Calculated properties

Q: What does MACE-MPA-0 (machine-learned potential) give for tetragonal HgPbSSe [P4/mmm]?
A: The elastic constant C44 is 14.88 GPa, the Poisson's ratio (Hill average) is 0.304, the longitudinal speed of sound in a polycrystal is 2.900 km/s, the transverse speed of sound in a polycrystal is 1.538 km/s and the elastic Debye temperature is 172.5 K.

Q: What does SevenNet-0 (machine-learned potential) give for CoNi3Si8 [Pm-3m] (-0.5% biaxial strain in the (001) plane)?
A: The volume is 13.2 Å³ per atom.

Task: estimate the PBEsol result for trigonal Al2Ga3InAs6 [P3m1] ((11-20) in-plane biaxial strain of -0.5%) (remark: doubtful: the gap is so narrow that the bands may be inverted).
Answer: mean electron effective mass 0.06 electron masses

Q: What does GLLB-SC give for W3MoS6Te2 [Pm]?
A: The hole mass (harmonic mean over directions) is 0.925 m_e.

Task: estimate the rev-vdW-DF2 result for monoclinic PtZrP2Cl2 [Pm].
Answer: computed smallest direct gap 0.217 eV

Q: What does SevenNet-0+D3(BJ) (machine-learned potential) give for monoclinic BiSbSeTe2 [P21/m] ((010) in-plane biaxial strain of +2.4%)?
A: The lowest optical phonon at the zone centre (negative if imaginary) is 28.60 cm⁻¹.

Task: estimate the PBEsol result for trigonal Hg5MgSe3Te3 [P3m1] (remark: without LO-TO splitting).
Answer: highest zone-center phonon frequency 241 cm⁻¹

Task: estimate the MACE-MPA-0 (machine-learned potential) result for trigonal GaInN2 [P3m1] (-4.5% strain along [1-100], no Poisson relaxation) (remark: without LO-TO splitting).
Answer: highest zone-center phonon frequency 667 cm⁻¹

Task: estimate the PBE result for FeTeS [P21/c] (+2% uniaxial strain along [010], other dimensions held).
Answer: energy relative to the unstrained cell 4.218 meV/atom and uniaxial stress, positive in tension 3.809 GPa

Q: What does RPBE give for monoclinic PtCo3Si8 [C2/m] (lattice fixed to that of Co3NiSi8)?
A: The density of states within about 0.4 eV of the Fermi level is 0.254 states/eV per atom.

Q: What does PBEsol give for cubic hafnium monocarbide [Fm-3m] (lattice fixed to that of TaC)?
A: The bulk modulus is 393 GPa.
In experiments on unstrained HfC (Fm-3m), the bulk modulus is 241 GPa (298 K).

Task: estimate the SevenNet-l3i5 (machine-learned potential) result for ZrO2 [C2/m].
Answer: formation energy -3.29 eV per atom
Experimentally, ZrO2 (monoclinic, P21/c) has a formation enthalpy of -263.1 kcal/mol (298 K).

Q: What does PBE give for trigonal SnCd2MgO4 [P3m1]?
A: The density is 5.476 g/cm³, the mean distance to the nearest neighbour is 2.154 Å, the lattice constant a is 3.555 Å, the lattice constant c is 11.96 Å and the mean distance from the Sn site to its 4 nearest neighbours is 2.332 Å.

Q: What does PBEsol give for tetragonal SRO [I4/mcm] ((001) in-plane biaxial strain of +0.75%)?
A: The lattice constant a is 5.530 Å, the lattice constant c is 7.861 Å, the density is 6.540 g/cm³, the mean distance to the nearest neighbour is 2.088 Å, the shortest distance from Ru to its first shell of neighbours is 1.965 Å and the longest distance from Ru to its first shell of neighbours is 1.985 Å.
In the lab, unstrained SrRuO3 (orthorhombic, Pnma) shows a density of 6.484 g/cm³.

Task: estimate the PBE result for orthorhombic Ti5Zr3Si8 [Pmm2] (under an applied pressure of 2 GPa).
Answer: density of states within about 0.4 eV of the Fermi level 0.583 states/eV per atom

Q: What does LDA give for monoclinic AlGa2InP4 [Pm]?
A: The computed smallest direct gap is 1.104 eV.